Simulation summary

We ran r2SCAN + SOC on n-type carriers in cubic Ba₂SrSeO₆ (Fm3̄m, #225) and found that its max. power factor/τ (Seebeck magnitude ≥ 100 μV/K, T = 300 K) is 3.0 ×10¹⁰ W/(m K² s) and its max. power factor/τ (Seebeck magnitude ≥ 100 μV/K, T = 600 K) is 26 ×10¹⁰ W/(m K² s). When rhombohedral SrAl₂As₂O₇ (R32, #155) (at 600 kelvin) is calculated with DFT-r2SCAN, the upper cut-off frequency enclosing 50% of the integrated spectral thermal conductivity κ(ω) is 62 cm^-1 and the upper cut-off frequency enclosing 90% of the integrated spectral thermal conductivity κ(ω) is 213 cm^-1.